When ordered Cs2CdGe0.5Si0.5Te4 in Pca21 is calculated with r²SCAN+rVV10, the crystallographic density D_x is 4.94 g/cc, the E_compound − E_competing phases is 27 meV per atom and the E_coh is 2.91 eV per atom. We ran r²SCAN+rVV10 on lithium vanadium disulfide in C2/m and found that its crystallographic density D_x is 3.26 g/cc, its E_compound − E_competing phases is -33 meV per atom and its E_coh is 4.56 eV per atom. We ran r2SCAN on AlTiNbO6 in P42nm and found that its crystallographic density D_x is 4.72 g/cc, its E_compound − E_competing phases is 36 meV per atom and its E_coh is 6.66 eV per atom. We ran r2SCAN on ScGeO in P4/nmm and found that its crystallographic density D_x is 4.73 g/cc, its E_compound − E_competing phases is 88 meV per atom, its E_coh is 5.84 eV per atom and its total DOS at the Fermi energy is 0.18 per eV per atom. We ran r²SCAN+rVV10 on AgMg2InS4 in Cmmm and found that its crystallographic density D_x is 4.44 g/cc, its E_compound − E_competing phases is 28 meV per atom and its E_coh is 3.82 eV per atom. When argentic oxide in C2/m is calculated with r2SCAN, the crystallographic density D_x is 7.72 g/cc, the E_coh is 2.99 eV per atom and the total DOS at the Fermi energy is 0.203 per eV per atom. In experiments on AgO (P21/c), the density is 7.4 g/cm³ (pycnometer). When Na2BeSi5 in I-42d is calculated with r2SCAN, the crystallographic density D_x is 2.26 g/cc, the E_compound − E_competing phases is 70 meV per atom and the E_coh is 3.63 eV per atom. We ran r²SCAN+U+rVV10 on CdI2-type nickel(IV) oxide and found that its crystallographic density D_x is 5.21 g/cc and its E_compound − E_competing phases is 156 meV per atom.